{"formula": "Ni2P2Se5S", "case": "isolated sheet", "xc": "PET-OMat-S (machine-learned potential)", "remark": "not the ground state; doubtful: the cell and its end members may not have kept one structure", "enthalpy of mixing from the two-dimensional end members NiPS3 and NiPSe3 of the same structure type [meV/atom]": 4.502}
{"formula": "NiPSe2S", "case": "isolated sheet", "xc": "PET-OMat-S (machine-learned potential)", "remark": "not the ground state; doubtful: the cell and its end members may not have kept one structure", "enthalpy of mixing from the two-dimensional end members NiPS3 and NiPSe3 of the same structure type [meV/atom]": 7.463}